Computed values

- monoclinic ordered Zr0.25Ti1.75N in Cm, +2% biaxial strain in (001), no Poisson relaxation: PET-OMat-S (machine-learned potential) ΔE vs. the undeformed cell 12.49 meV atom⁻¹, average in-plane stress (tensile positive) 7.955 GPa
- cubic Rb2KAsF6 in Fm-3m, applied [001]–[110] shear of +0.75%: DFT (r2SCAN) ΔE vs. the undeformed cell 0.029 meV atom⁻¹, τ 0.059 GPa
- Bi2Te3 in R-3m, -0.8% biaxial strain in the (0001) plane: PET-OMAD-S+D3(BJ) (machine-learned potential) ΔE vs. the undeformed cell 0.555 meV atom⁻¹, average in-plane stress (tensile positive) -0.381 GPa
- trigonal ordered Cd0.5Zn0.5Te in P3m1, (0001)-plane biaxial strain: +1%: bond-order (force field) ΔE vs. the undeformed cell 1.773 meV atom⁻¹, average in-plane stress (tensile positive) 0.881 GPa